DFT results

Calculations on C on O's site next to Mg on Hf's site in monoclinic HfO2 [P21/c] (charge -1, spin 1/2, on the O site with 3 Hf at a mean 2.08 Å, about C1 symmetry, nucleus: Hf with 6 O at 2.08 to 2.31 Å and 1 C at 2.21 Å, 2.21 Å from the atom with the most spin) with PBEsol on HSE06 geometries (remark: this charge is never the stable one; the isotropic part lacks core polarization) yield an isotropic ¹⁷⁷Hf hyperfine coupling a of 25.3 MHz and an axial ¹⁷⁷Hf hyperfine coupling b (A∥ = a + 2b) of 1.99 MHz.